amorphous multicomponent oxide with In, Ga and Zn cations in a mole ratio of 2:3:1, Ga atom (bonded to 5 O; 3.62 Å from the defect) (the higher in coupling of 2 such) at an O vacancy (charge 0; the missing O was bonded to 1 In and 2 Ga; nearest metals In at 1.3 Å, Ga at 1.8 Å, Ga at 2.4 Å, In at 3.3 Å and Zn at 3.5 Å)
functional: LAK on r2SCAN geometries
remark: such values missed their lab check; a learned potential made the glass; the sign means little, as η is near 1
⁷¹Ga quadrupole coupling constant (C_Q): -10.7 MHz

amorphous Ga2O3, Ga atom (with a share of the trapped electrons; neighbours O at 1.87, 1.94 and 1.98 Å; nearest metal Ga at 2.43 Å; 1.41 Å from the defect) at an O vacancy (charge 0; the missing O was bonded to 3 Ga; nearest metals Ga at 1.4 Å, Ga at 1.6 Å, Ga at 2.3 Å, Ga at 3.1 Å and Ga at 3.6 Å)
functional: LAK on r2SCAN geometries
remark: such values missed their lab check; a learned potential made the glass; the sign means little, as η is near 1
⁷¹Ga quadrupole coupling constant (C_Q): 18.8 MHz
η_Q: 0.92

amorphous In-Ga-O with In:Ga = 1:2, Ga atom (bonded to 4 O; 3.43 Å from the defect) at an O vacancy (charge 0; the missing O was bonded to 3 Ga; nearest metals Ga at 1.6 Å, Ga at 2.0 Å, Ga at 2.1 Å, In at 3.3 Å and Ga at 3.4 Å)
functional: r²SCAN
remark: such values missed their lab check; a learned potential made the glass; includes a lasting rearrangement of the glass
⁷¹Ga quadrupole coupling constant (C_Q): 19.7 MHz
η_Q: 0.51

amorphous multicomponent oxide with In, Ga and Zn cations in a mole ratio of 1:4:1, Ga atom (bonded to 5 O at 1.85 to 1.98 Å), pristine, quenched model 3
functional: LAK on r2SCAN geometries
remark: such values missed their lab check; a learned potential made the glass
⁷¹Ga quadrupole coupling constant (C_Q): 18.2 MHz